An O atom (neighbours Ga at 1.86 Å (which has 5 O), Ga at 1.86 Å (3 O), Ga at 2.16 Å (5 O); 3.13 Å from the defect) at an O vacancy (charge 0; the missing O was bonded to 1 In and 2 Ga; nearest metals Ga at 1.4 Å, Ga at 1.5 Å, In at 2.3 Å, In at 3.3 Å and In at 3.7 Å) in amorphous InGaZnO4 (cooled at 270 K/ps) (1 eV broadening, energy scale calibrated to ZnO's measured peak) was studied in r2SCAN with a full core hole (remark: not checked against measurements; a learned potential made the glass; includes a lasting rearrangement of the glass), where its peak cross-section of the O K-edge absorption (1st of 2 peaks) equals 1.01 Mb and its peak cross-section of the O K-edge absorption (2nd of 2 peaks) equals 0.93 Mb.